Within r2SCAN, an As-for-Si substitution in LaRuSi [P4/nmm, tetragonal] (1 out of 8) is found to have a DOS within ~0.4 eV of EF of 0.619 states/eV per atom.

A two-dimensional (2D) nanosheet of CdI2-type FeBr2 [P-3m1, trigonal] (4-layer) was studied in LDA, where its work function Φ equals 5.14 eV.

Within HSE06@PBE, the GaAlSb2(11-20) surface [R3m, rhombohedral] (thickness t = 8.8 Å) is found to have a theoretical VBM–CBM gap of 1.23 eV.

the pyrite PdSe2(010) surface (thickness t = 12.5 Å) was studied in SevenNet-l3i5 (machine-learned potential), where its specific surface energy equals 0.05 J m⁻².

Pt12PdAu2 [C2/m, monoclinic] was studied in EAM (force field), where its GH equals 49.63 GPa, its polycrystalline Young's modulus (Hill) equals 139.5 GPa, its maximum zone-centre phonon frequency ω_max of the modelled cell equals 163.2 1/cm and its mixing energy relative to Pt4Pd and Pt4Au in the R-3m structure equals -2.401 meV atom⁻¹.

Bi substituting for Hf in cubic SrHfO3 [Pm-3m] (1 in 8) was studied in r2SCAN, where its unit-cell parameter a equals 4.134 Å, its average distance from the dopant site to its 6 nearest neighbors equals 2.139 Å and its volume change per atom equals 2.109 %.

Within PBE, the TiRh(11-20) surface [P-6m2, hexagonal] (thickness t = 7.1 Å) is found to have a work function Φ of 3.95 eV.

A two-dimensional (2D) nanosheet of In4Ga4Se5S3 was studied in PBE, where its E_mix (reference: In8Se5S3 and Ga8Se5S3 sheets of the same type) equals 14.87 meV atom⁻¹.